Task: estimate the LC-ωPBE-D3(BJ)/SMD//B3LYP-D4 result for Al–N bond cleavage in Al(OH)2(H2O)-NH2 (a cluster model of AlN) by HCl in aqueous solution (3 more waters included explicitly, 1 mol dm⁻³ etchant with its components already associated, metal first takes up the new ligand) (remark: this method missed its lab check; the metal has fewer neighbors than in many solids, so may react far more easily than its film; the metal may hold too few waters; ωB97M-V's barriers on metals are below measured ones).
Answer: Gibbs free energy barrier at 25 °C (largest rise from the reactants or any preceding minimum) 43.0 kJ mol⁻¹ and log10 of the per-bond transition state theory rate in s⁻¹ at 25 °C with 1 M preformed etchant complex 5.3

Task: estimate the PBE0-D3(BJ)/SMD//B3LYP-D4 result for HF2⁻-mediated In–N bond scission in the InN model cluster InCl2(H2O)-NHIn(OH)2(H2O) in water (alternative path (not the lowest found) with the incoming ligand adding to the metal first, 3 extra explicit waters, 1 M etchant) (remark: this method missed its lab check; the metal has fewer neighbors than in many solids, so may react far more easily than its film; the metal may hold too few waters; ωB97M-V's barriers on metals are below measured ones; forms with a further bridge, which can be much lower, were left out).
Answer: Gibbs free energy barrier at 25 °C (largest rise from the reactants or any preceding minimum) 69.0 kJ mol⁻¹